Compound & Symmetry & System & Theory & Remark & Result \\
\hline
freestanding ZrO2 membrane with (110) faces and 4 cation layers, derived from the tetragonal P42/nmc polymorph & - & lattice allowed to relax in the film plane, symmetry kept fixed, areas evaluated as cut, nothing adsorbed, axes of the 3.6 × 3.6 × 5.2 Å cell & r²SCAN+rVV10 & not checked against measurements; keeps its phase only while its symmetry is held & lower principal in-plane strain from the bulk's lattice (positive if tensile) -2.51 %; higher principal in-plane strain from the bulk's lattice (positive if tensile) -1.49 %; energy gained by relaxing the in-plane lattice 34.4 meV per cation \\
sinoite (Si2N2O) & - & P dopant on a Si site (PSi), charge 0, spin 1/2, about C1 symmetry, nucleus: Si with 1 O at 1.62 Å and 3 N at 1.71 to 1.73 Å, 3.02 Å from the atom with the most spin & PBEsol on HSE06 geometries & this charge is never the stable one; the isotropic part lacks core polarization & isotropic ²⁹Si hyperfine coupling a -34.2 MHz; axial ²⁹Si hyperfine coupling b (A∥ = a + 2b) -2.14 MHz \\
Pt & Fm-3m, No. 225 & N interstitial (N_i), energetically preferred site, N with 4 neighboring Pt & r2SCAN & run without spin, though r2SCAN would give the crystal moments & shortest N-Pt distance 1.92 Å; distance of N from the nearest ideal Pt site 1.71 Å \\
Ti adatom on a freestanding h-BN monolayer & - & - & rev-vdW-DF2 & the conduction band edge is a weakly bound state; such values missed their lab check & transition level below conduction band (+2/+1) 6.00 eV; transition level below conduction band (+1/0) 2.76 eV \\